Calculations on InGa3Se3S (P3m1) (-1.2% biaxial strain in the (0001) plane) with revPBE+D3(BJ) yield a computed band-gap energy of 1.13 eV.

With Tersoff (force field), we obtain for high tridymite (silicon dioxide) (-3% uniaxial strain along [1-100], other dimensions held) a ΔE vs. the undeformed cell of 7.356 meV per atom and a σ (uniaxial, tension positive) of -4.310 GPa.

Calculations on Cu3Au-type Ni3Mn with PBEsol yield an average DOS within approximately ±0.2 eV of the Fermi level of 1.063 states/eV per atom, a spin polarisation near the Fermi level of 8.30 %, a VRH shear modulus G of 108.6 GPa, a VRH-averaged elastic modulus E of 277.2 GPa, a single-crystal elastic constant C11 of 294.7 GPa and a single-crystal elastic constant C12 of 163.0 GPa.

With rev-vdW-DF2, we obtain for CoI2 (P-3m1) a net spin moment of 0.33 μB per atom.